DFT results

r2SCAN run on low quartz (SiO2), As_Si–Va_O, N↑ − N↓ equivalent to 1 μB at q = 0 and 0 μB at q = -1 (remark: such energies were too low in their lab check) finished: Eem for electron capture at q = 0 (vertical, if radiative) = 0.48 eV, vertical defect-to-conduction-band transition energy, initial charge -1 = 3.56 eV, vertical luminescence energy for valence-band hole capture, initial defect charge -1 = 3.05 eV, vertical photoionisation energy for hole release from charge state 0 = 6.13 eV
ωB97M-V//ωB97X-D3(BJ) run on gaseous MoO2Me⁻, triplet, anion of: methyldioxomolybdenum (remark: the singlet is spin-contaminated, so the true gap may differ much; a ground state's spin is unsure) finished: S–T gap E_singlet − E_triplet (without ZPVE) = 0.12 eV
harmonic transition-state theory on RPBE//rev-vdW-DF2 run on splitting of surface-bound HCl into adsorbed chlorine and hydrogen atoms on Al-terminated Al3Ti(110) finished: base-10 logarithm of the forward reaction rate constant in s⁻¹ at 200 °C = 9.4, base-10 logarithm of the forward reaction rate constant in s⁻¹ at 300 °C = 9.8, base-10 logarithm of the forward reaction rate constant in s⁻¹ at 400 °C = 10.1, lg(k_rev/s⁻¹) at 300 °C, site-normalised, unit coverages = 1.8, log10 of the reaction probability per gas-surface collision at 300 °C = -3.8
r2SCAN run on C [Fd-3m], interstitial C next to interstitial H, charge -1, Cs symmetry, further mode above the host's phonon bands: the only one, largest on a C with 4 C as neighbours finished: harmonic vibrational wavenumber = 1387 cm⁻¹
ωB97M-V//ωB97X-D3(BJ) run on gaseous SiCl(NH2), name: amidochlorosilicon finished: spin degeneracy of the electronic ground state = 1
PBEsol on HSE06 geometries run on β-Si3N4 [P63/m], vacancy of N, charge -2, spin 1/2, on the N site with 3 Si at a mean 1.74 Å, about Cs symmetry, nucleus: Si with 3 N at 1.79 to 1.82 Å and 1 Si at 2.47 Å, 2.47 Å from the atom with the most spin, mean of 2 alike finished: Voronoi atomic spin population ρ = 0.176 electrons
HSE06 run on vacant O site in amorphous Ga2O3, average of all samples (remark: a learned potential made the glass; not checked against measurements) finished: Em (long-range, from the deepest site), q = +2 = 1.74 eV
ωB97X-D3(BJ) run on gaseous VCl3I⁺, singlet, cation of: trichloroiodovanadium finished: zero-point energy correction = 0.168 eV, ω_min (harmonic) = 120 cm⁻¹, highest ν_harm = 583 cm⁻¹
r2SCAN run on In-Ga-Zn oxide (amorphous, 3:1:1 metal atomic ratio), O atom (bonded to 4 In at 2.11 to 2.40 Å), quenched sample no. 3, free of defects (remark: such values missed their lab check; a learned potential made the glass) finished: ¹⁷O quadrupole coupling constant (C_Q) = 3.03 MHz, electric field gradient asymmetry parameter = 0.34
PBEsol run on tetragonal (P42/nmc) ZrO2 with Sr on 3.12% of the cation sites and compensating vacancies on 1.56% of the O sites, clamped to the polar phase's (111) plane at 0% biaxial strain, in its own lowest orientation, one quasi-random Zr31SrO63 cell (remark: the same calculation in r2SCAN+rVV10 missed its lab check) finished: ⟨ε^S⟩, static relative permittivity = 51.6, static permittivity normal to the film at fixed strain, with its fourfold axis at about 55° to the film's normal = 50.5, ε_min^S (static, smallest principal value) = 22.4, intermediate principal static κ at fixed strain = 64.8, highest principal static relative permittivity at constant strain = 67.5
r2SCAN run on NiAl [Pm-3m], Br at a vacancy trap on the Ni sublattice, Br coordinated by 8 Al and 6 Ni finished: net Bader charge of bromine = -1.21 e, Bader atomic volume of bromine = 20.2 Å^3
scalar-relativistic LDA run on isolated neutral Ni–Mo atom pair, ΔE = E_pair − ΣE_atom, lowest electronic state identified (remark: not checked against measurements) finished: interatomic potential at 0.6 Å = 1005.1 eV, interatomic potential at 0.7 Å = 538.0 eV, interatomic potential at 0.8 Å = 301.1 eV, interatomic potential at 0.9 Å = 175.4 eV, interatomic potential at 1 Å = 104.2 eV, interatomic potential at 1.1 Å = 61.79 eV
ωB97M-V//ωB97X-D3(BJ) run on the gas-phase dissociation Hf(NH2)(NMe2)3⁻ → Hf(NMe2)3 + NH2⁻ (remark: not checked against measurements; the ion is at best metastable) finished: 0 K dissociation energy = 3.25 eV
ωB97M(2)//PBE0-D3(BJ) run on gas-phase reaction HfMeCl3 → HfCl3 + Me (remark: not checked against measurements) finished: enthalpy of bond dissociation at 298 K = 327.0 kJ/mol
transition-state theory on rev-vdW-DF2//r2SCAN+rVV10 (no better than guessing on published processes) run on bare Ru(0001) versus methylated amorphous SiO2 (a model of SiOCH), with 2.8 Si-CH3 and 1.4 OH per nm², initial uptake of (1-ethyl-1,4-cyclohexadiene)(ethylbenzene)ruthenium after the inhibitor acetylacetone (enol) (100 Pa; a layer with a one-molecule gap in each cell wherever it stays), at 10 Pa precursor (remark: this method missed its lab check on sticking probabilities; first steps on ideal surfaces, not a film's selectivity; one patch of a glass that a learned potential made; the limits are for a further step that takes 1 s or no time; the slab may have a lower form; this approach missed its lab check on selectivity; uptake on Ru(0001) is rough; uptake on SiOCH may be too low) finished: lower bound on log10(r_uptake on Ru(0001) / r_uptake on SiOCH) at 150 °C = -7.7, lower bound on log10(r_uptake on Ru(0001) / r_uptake on SiOCH) at 250 °C = -5.8, lower bound on log10(r_uptake on Ru(0001) / r_uptake on SiOCH) at 350 °C = -4.5, log10(uptake rate on Ru(0001) / uptake rate on SiOCH) at 150 °C, upper limit = -5.2, log10(uptake rate on Ru(0001) / uptake rate on SiOCH) at 250 °C, upper limit = -1.1, log10(uptake rate on Ru(0001) / uptake rate on SiOCH) at 350 °C, upper limit = 0.9
HISS run on substitutional Cl at the O site in a-InGaZnO with In:Ga:Zn = 2:2:1, parent site O, CN = 4: Zn (1.91 Å), In (2.14, 2.18, 2.25 Å) (remark: a learned potential made the glass; not checked against measurements; one site in one model) finished: Ec − ε(1+/1-) = -0.48 eV
HSE06 run on ZnSe, point defect Si_i, using elemental reference phases for the atomic chemical potentials (remark: a lower state may be missing; not checked against measurements) finished: midgap formation energy = 3.89 eV, stable charge state q at midgap EF = 2 e, formation energy (charge +2, Fermi level at VBM) = 1.47 eV, formation energy (charge +1, Fermi level at VBM) = 3.00 eV, formation energy (charge 0, Fermi level at VBM) = 4.56 eV
LAK on r2SCAN geometries run on non-crystalline InGaZnO4, Ga atom (bonded to 4 O; 3.45 Å from the defect) at an O vacancy (charge 0; the missing O was bonded to 1 In, 1 Ga and 1 Zn; nearest metals Ga at 1.8 Å, In at 2.1 Å, Zn at 2.4 Å, Ga at 2.8 Å and Ga at 3.2 Å) (remark: such values missed their lab check; a learned potential made the glass; it may ionize in a larger cell) finished: ⁷¹Ga NMR quadrupolar coupling parameter C_Q = 17.7 MHz
r2SCAN+rVV10//rev-vdW-DF2 run on the reaction RhCl(PF3)* → RhCl* + PF3* on Rh(111) precovered with 4.0 I per nm², 1.01 nm² cell (remark: the same calculation in rev-vdW-DF2 missed its lab check on clean surfaces' barriers; the barrier may be too high, as the path starts above the reactants' lowest state; the slab's lower magnetic state isn't used) finished: forward barrier Ea,fwd, referenced to the adsorbed reactant = 0.99 eV, reverse Ea relative to isolated adsorbed products = 1.32 eV, difference in gas-referenced transition-state energy between the covered and clean surfaces (covered − clean) = 1.06 eV
r2SCAN-D4//PBE0-D3(BJ) run on the gas-phase reaction Sb(iBu)3 → Sb(iBu)2 + iBu finished: enthalpy of bond dissociation at 298 K = 214.4 kJ/mol
r2SCAN+rVV10 run on otherwise H-covered 3C-SiC(001)-2×1, band of the C-C stretch of CH bonded to C and Si (one mode per cell) at the reacting site after the step C2H2(g) → C2H2* (at the two atoms of one dimer (bare Si and bare Si)), cell area 1.5 nm² (remark: the product may have lower forms) finished: ω_harm = 1472 cm⁻¹, harmonic wavenumber ν̃ of the deuterated analogue (D instead of H) = 1443 cm⁻¹
rev-vdW-DF2//r2SCAN+rVV10 run on amorphous HfO2 with 6.7 OH per nm², reaction O-H* + Hf(MeCp)2Me(OMe) → O-Hf(MeCp)2Me* + MeOH (Hf(MeCp)2Me(OMe) = methoxo(methyl)bis(methylcyclopentadienyl)hafnium) at a full inhibitor layer of acetylacetone (enol) (bound by Hacac + OH* → C5H7O2* + H2O; 3.3 per nm²), 1.19 nm² cell (remark: not checked against measurements; a higher saddle may lie on the way; a lower path may exist; a spectator ligand has slipped on or left its metal; a surface atom is drawn up, over an unknown barrier; an unconfirmed saddle; one patch of a glass that a learned potential made) finished: ETS − E(separated reactants) = 2.55 eV, energy barrier with respect to the adsorbed state = 3.23 eV, increase in TS energy caused by the inhibitor, relative to the uninhibited surface, each at its best site = 3.04 eV
r2SCAN+rVV10 run on antipolar orthorhombic HfO2 (Pbca) with 6.25 cat.% Gd, 3.12 cat.% Si and charge-compensating oxygen vacancies (1.56% of O sites), zero stress, one Hf29Gd2SiO63 special quasirandom structure (SQS) finished: mean atomic charge of Gd from Bader analysis = 2.21 e, mean atomic charge of Hf from Bader analysis = 2.73 e, mean atomic charge of Si from Bader analysis = 3.30 e, mean atomic charge of O from Bader analysis = -1.38 e
optB88-vdW//r2SCAN+rVV10 run on clean (110) surface of tungsten, Si2Cl6 adsorbed on a full inhibitor layer of (dimethylamino)trimethylsilane (bound by SiMe3(NMe2) → SiC5H14N* + ½ H2; 2.0 per nm²), 1.48 nm² supercell (remark: not checked against measurements; it binds more strongly between the inhibitors) finished: adsorption energy for molecular (undissociated) adsorption, negative if favorable = -0.68 eV
rev-vdW-DF2 run on S-substitutional Hf in freestanding ML 2H-MoS2 (remark: not checked against measurements) finished: formation energy when neutral (from hcp Hf and α-S) = 2.71 eV
r2SCAN run on In-Ga-Zn oxide (amorphous, 1:4:1 metal atomic ratio), Ga atom (bonded to 5 O; 3.03 Å from the defect) at interstitial H (charge +1; as a hydroxyl; nearest metals In at 2.4 Å, Ga at 2.5 Å, Ga at 2.6 Å, Ga at 2.8 Å and Ga at 3.0 Å) (remark: not checked against measurements; a learned potential made the glass; without the cell's charged background, about 0.2 eV higher per unit of positive charge; with the core hole its sign may differ) finished: initial-state contribution to the Ga 1s binding energy shift from the average over Ga atoms in the defect-free film = -0.21 eV, initial-state Ga 1s core-level shift (CLS) from the same atom's binding energy in the pristine structure = 0.13 eV
rev-vdW-DF2//r2SCAN+rVV10 run on bare NiO(100) surface, etch step CH3Cl(g) → CH3 (on 1 Ni) + Cl (on 1 Ni) (CH3Cl breaking its C-Cl bond), 1.38 nm² surface cell (remark: not checked against measurements; a structure isn't fully relaxed; its electronic state is in doubt; no Hubbard U) finished: reaction barrier with respect to the adsorbed reactant = 1.45 eV, transition-state energy vs. reactants at infinite separation = 0.94 eV, backward reaction barrier = 1.66 eV, Ea,overall (largest rise from any state to a later one) = 1.45 eV
transition-state theory on optB88-vdW//r2SCAN+rVV10 run on clean (001) surface of C54-type TiSi2, MoO2Cl2 adsorbed on a full inhibitor layer of acetic acid (bound by AcOH → C2H3O2* + H*; 3.2 per nm²), in-plane cell area 1.57 nm², pressure of the gas 10 Pa (remark: not checked against measurements; the slab has a lower form; with estimated vibrations) finished: log10 of the equilibrium fractional coverage by the intact molecule at 400 °C, ignoring reactions = -1.9
r2SCAN + Boltzmann transport run on MgAlSi [Pnma] (remark: this method missed its lab check) finished: a-axis phonon-limited resistivity at 673 K = 86.7 uOhm cm, ρph along the b axis at 673 K = 20.2 uOhm cm, phonon-limited electrical resistivity along c at 673 K = 26.2 uOhm cm, direction-averaged phonon-limited resistivity at 673 K = 30.3 uOhm cm
LDA run on Pca2₁ HfO2 with 12.5% Tm on cation sites, compensated by vacancies on 3.12% of O sites, zero external stress, one Hf28Tm4O62 SQS supercell, one domain, index 1 for the long axis and 3 for the polar axis, pointing along P relative to fluorite (remark: not checked against measurements) finished: C11 = 366 GPa, C22 = 399 GPa, C33 = 402 GPa, C23 = 142 GPa, C13 = 133 GPa, C12 = 162 GPa
CCSD(T)//ωB97X-D3(BJ) run on F⁺ fragment ion production via e⁻ + RuF(OH) → Ru(OH) + F⁺ + 2e⁻ in the gas phase (remark: not checked against measurements) finished: 0 K thermochemical threshold energy = 22.59 eV
B3LYP-D4/C-PCM run on transition state in the aqueous cleavage of the Sn-O bond of Sn(OH)3-OSn(OH)3 (a cluster model of SnO2) by water (helped by NH3), 3 further explicit waters, etchant at 1 mol/L, hydrolysis; at this point: Sn-O breaks finished: Sn–O_LG distance (LG: leaving group) = 3.110 Å, unsigned wavenumber of the imaginary mode = 73 cm⁻¹